| Formula | Space group | Functional | Result |
|---|---|---|---|
| monoclinic PtTi2Si2 | C2/m | r2SCAN meta-GGA | electrons per atom (filled shells, Ti 3d) 3.0; band centre from the Fermi level (filled shells, Ti 3d) -1.85 eV; electrons per atom (filled shells, Pt 5d) 9.0; band centre from the Fermi level (filled shells, Pt 5d) -4.81 eV; electrons per atom (filled shells, Si 3p) 3.1; band centre from the Fermi level (filled shells, Si 3p) -4.11 eV |
| CrNi2Ru | Pmmn | r2SCAN meta-GGA | log moment slope with log volume 3.10; hydrostatic bulk modulus 202 GPa |
| orthorhombic EuTlPS4 | Pnma | r2SCAN+rVV10 | largest spin moment within a sphere 6.83 μB; best other order less best altermagnet -0.1 meV per magnetic atom |
| gamma-brass Zn8Au5 | - | r2SCAN meta-GGA | mean Bader basin volume (Au) 20.0 Å³; mean Bader basin volume (Zn) 12.7 Å³ |
| rhombohedral SnY2CaO6 | R-3 | r2SCAN meta-GGA | electrons per atom (filled shells, O 2p) 5.1; band centre from the valence band top (filled shells, O 2p) -1.39 eV |
| monoclinic C18H10N4 | C2/c | r2SCAN+SOC | valence spin splitting 0.00 meV; valence spin splitting coefficient α 0.00 eV Å; conduction spin splitting 0.00 meV; conduction spin splitting coefficient α 0.00 eV Å |
| orthorhombic PdIr5Mo2 | Amm2 | r2SCAN meta-GGA | colour CIELAB (L*) 83; colour CIELAB (a*) 1; colour CIELAB (b*) -1; colour CIELAB (C*) 1 |
| monoclinic Sc6C2NSe3 | C2/m | r2SCAN meta-GGA | interband ε2 (0.5 eV) 0.45; interband ε2 (0.75 eV) 0.11; interband ε2 (1 eV) 0.03; interband ε2 (1.25 eV) 0.01; interband ε2 (1.5 eV) 0.08; interband ε2 (2 eV) 6.3 |